First-principles data

1. InGaZnO4 with an amorphous structure, In atom (bonded to 6 O; 3.53 Å from the defect) at an O vacancy holding one H (charge -1; as H on metal; the missing O was bonded to 3 In and 1 Ga; nearest metals In at 1.6 Å, In at 1.8 Å, In at 2.2 Å, Zn at 3.5 Å and Ga at 3.6 Å): r2SCAN (remark: not checked against measurements; a learned potential made the glass; metals trap two of the electrons, and in HSE06 such forms are almost never as stable as charge +1; without the cell's charged background, about 0.2 eV higher per unit of positive charge; with the core hole its sign may differ) In 1s XPS binding energy shift (initial-state approximation) referenced to the mean of all In sites in the defect-free film -0.11 eV, initial-state chemical shift of the In 1s XPS binding energy from the same atom's defect-free value 0.07 eV